- amorphous indium gallium zinc oxide with an atomic ratio of In:Ga:Zn = 1:1:2, O atom (bonded to 2 In and 1 Ga; 3.78 Å from the defect) at interstitial H (charge -1; as H on metal; nearest metals In at 1.8 Å, In at 1.9 Å, Zn at 2.2 Å, Zn at 2.9 Å and Zn at 3.2 Å): LAK on r2SCAN geometries (remark: such values missed their lab check; a learned potential made the glass; usually not the lowest form at this charge; includes a lasting rearrangement of the glass) ¹⁷O C_Q 3.74 MHz
- surface reaction CH$_2$NCHC(CH$_2$)O_ads → CH$_2$C(O)CHNCH_ads + H_ads on single-crystal Cu(111): optB88-vdW//rev-vdW-DF2 (remark: the same calculation in rev-vdW-DF2 missed its lab check) E$_{TS}$ − E$_{IS}$, with the adsorbed reactant as initial state 1.38 eV
- [Co(C$_2$H$_7$O$_7$P$_2$)(H$_2$O)$_4$]+ (solvent: water), octahedral, quartet, ligand bound by 2 phosphoryl O, protonated at alcohol O and phosphoryl O ×3; ligand, in any protonation state: 1-hydroxyethane-1,1-diphosphonate: B3LYP-D4/C-PCM with no outer waters O–H distance for the bond involving the most positive hydrogen atom 0.976 Å, zero-point vibrational energy (ZPVE) 572.1 kJ mol⁻¹, co-ordination number of the cobalt centre 6
- gas-phase dissociative electron attachment e⁻ + NHSiMe3 → SiMe3 + NH⁻, parent molecule: trimethylsilylaminyl radical: PBE0-D3(BJ)//ωB97X-D3(BJ) (remark: not checked against measurements) thermochemical threshold E$_{th}$(0 K) 3.59 eV